Computed values

Formula; System; Functional; Ionization energy [eV]
chalcopyrite silver gallium disulfide(110) slab; 4.1 Å thin film; PBE; 6.33